crystal, space group, system, method, remark, result, measured
ZrSn2S5Se, "P3m1, #156", "As_Se, 1 in every 4 substituted", PBE+D3(BJ), "doubtful: the moment doesn't fit the electron count, so bands are partly filled on this k-mesh", total spin magnetic moment of the cell 0.778 μ_B; highest spin magnetic moment among all atomic sites 0.203 μ_B, -
LiCrPBr, P3m1, "(11-20) surface, 7.0 Å film", PBEsol, -, average nearest-neighbor distance 2.343 angstrom; slab thickness d between the centres of the outermost atoms 6.566 angstrom; closest atom–atom distance 2.170 angstrom, -
ZnTiAs2S8, "C2, #5", "P_S (site 1 of 4), 6.25% P-doped", rev-vdW-DF2, -, theoretical maximum gap around the Fermi energy 0.846 eV; theoretical HOMO-LUMO gap 0.000 eV, -
ZrTiSi2, Pmn21, "Ge substituting for Si (next to 2 Si, 4 Ti and 3 Zr), 25% Ge", PBEsol, -, unit-cell parameter a 3.727 angstrom; b 6.734 angstrom; lattice parameter c 5.161 angstrom; mean dopant–neighbour distance over the 9 closest atoms 2.671 angstrom; volume change per atom 1.654 %, -
ZrTa2C3 (zirconium tantalum carbide), "P-3m1, #164", "neutral V_C (site 3 of 4), 36-atom host supercell, chemical potentials taken from the elemental phases", r2SCAN, -, defect formation energy 1.34 eV, -
Ta4N5 (tantalum nitride), "I4/m, #87", "neutral N_i, cell size N_atoms = 36", PBE+rVV10L, -, density of states within about 0.4 eV of the Fermi energy 0.171 states/eV per atom, -
PtPdGeSi, "Pm, #6", "Fe_Pt (site 2 of 2), 1 in every 8 substituted", PBEsol, -, density of states within about 0.4 eV of the Fermi energy 0.274 states/eV per atom, -
Al3P2As, "P3m1, #156", "(11-20) facet, 7.8 Å slab", PBE+D3, -, VBM depth below vacuum 5.43 eV, -
InGaO3 (indium gallium oxide), -, "(100)-oriented film, slab thickness of about 13 Å, surface indexed in the ordered cell", PBE, -, electron affinity χ 4.79 eV, -
In2AlGaO6 (indium aluminum gallium oxide), "Cm, #8", -, SCAN, doubtful: it includes the strain energy of another functional's geometry, ΔE_mix vs. Cm InGaO3 and Cm InAlO3 -2.131 meV/atom, -
ordered Ge1.5Si1.5N4, "P-6, #174", "C_N (next to 1 Ge and 2 Si), 12.5% C-doped", PBEsol, -, total spin magnetic moment of the cell 1 μ_B; highest spin magnetic moment among all atomic sites 0.376 μ_B, -
Sb2SSeI2, "Pmn21, #31", "neutral Sb_I (site 2 of 2), cell size N_atoms = 24", PBE+D3(BJ), -, mean radial displacement of the defect's first coordination shell (positive outward) -0.094 angstrom; maximum change in position of a host atom 0.500 angstrom, -
GeSi5, "C2/m, #12", -, PET-OMAD-S (machine-learned potential), -, "VRH shear modulus G 48.49 GPa; Young's modulus (Voigt–Reuss–Hill average) 122.0 GPa; ν (Hill average) 0.258; empirically predicted hardness HV 7.323 GPa; polycrystalline P-wave velocity 7.177 km/s; speed of sound (shear waves, polycrystal) 4.098 km/s", -
wurtzite InP, "P63mc, #186", "neutral In_i, cell size N_atoms = 36", PBE+D3(BJ), -, theoretical HOMO-LUMO gap 0.000 eV, -
ordered NbAs0.5P0.5, "Pc, #7", "(010) facet, 9.6 Å slab", PBE, doubtful: it includes the strain energy of another functional's geometry, surface energy γ 1.81 J m⁻², -
TaWS2Te2, "Cm, #8", "2D sheet, 1L", r2SCAN+rVV10, -, density of states within about 0.2 eV of the Fermi energy 0.546 states/eV per atom, -
Li3GaAl2O6 (lithium gallium aluminum oxide), "C2/m, #12", "(100) facet, 4.3 Å slab", PBEsol, -, average nearest-neighbor distance 1.789 angstrom; slab thickness d between the centres of the outermost atoms 3.392 angstrom; closest atom–atom distance 1.670 angstrom, -
Al2NP, "P3m1, #156", -, PBE, -, unit-cell parameter a 3.488 angstrom; lattice parameter c 5.792 angstrom; crystal density 2.692 g/cm^3; average nearest-neighbor distance 2.037 angstrom; closest atom–atom distance 1.909 angstrom, -
ZrC, -, "(001) film, about 9 Å thick, with Mo for the outermost Zr", revPBE, -, density of states within about 0.2 eV of the Fermi energy 0.547 states/eV per atom, -
CdZn2Se3 (cadmium zinc selenide), "Imm2, #44", "(010) facet, 18.7 Å slab", PBE, -, average nearest-neighbor distance 2.495 angstrom; slab thickness d between the centres of the outermost atoms 17.22 angstrom; closest atom–atom distance 2.427 angstrom, -
Co-Ni-Cu compound CoNiCu, "I4mm, #107", -, EAM (force field), -, mean atomic volume 11.3 A^3/atom, -
HfZrCN, Pmn21, "(100) surface, 9.7 Å film", PBE, -, density of states within about 0.2 eV of the Fermi energy 0.456 states/eV per atom, -
D022-TiGa3, I4/mmm, -, SCAN, -, theoretical VBM–CBM gap 0.00 eV, "band gap 0 eV (tetragonal, a metal, no gap)"
CoAl2, P-3m1, -, PET-OMat-S (machine-learned potential), -, bulk modulus B0 116 GPa, -
Pb4SnS4Se, "I4mm, #107", "(100) facet, 4.3 Å slab", PET-MAD-S 1.6 (machine-learned potential), -, surface energy γ 0.19 J m⁻², -
GeSi2N4, "I-42d, #122", "neutral V_N, 28-atom host supercell, chemical potentials taken from the elemental phases", r2SCAN, doubtful: it includes the strain energy of another functional's geometry, defect formation energy 4.70 eV, -
Zn3NiTiSiO8, "R3m, #160", -, PBE, -, net magnetization 0.14 μ_B/atom, -
Ti2Sn2S5Se3, "Pm, #6", -, r2SCAN+D3(BJ), -, mean separation ⟨d⟩ between titanium and its 6 closest neighbors 2.500 angstrom, -
NbSnSe4 (niobium tin selenide), "P-3m1, #164", "neutral V_Sn, cell size N_atoms = 24", LDA, -, density of states within about 0.4 eV of the Fermi energy 0.643 states/eV per atom, -
Zr2TiN3 (zirconium titanium nitride), "Immm, #71", "(001) facet, 4.7 Å slab", PBEsol, -, work function Φ 3.13 eV, -
TiMoN2 (titanium molybdenum nitride), "P-6m2, #187", -, PBEsol, doubtful: it includes the strain energy of another functional's geometry, formation energy -1.24 eV/atom, -
α-CsHF2, "I4/mcm, #140", "(100) facet, 9.2 Å slab", LDA, -, VBM depth below vacuum 7.52 eV, -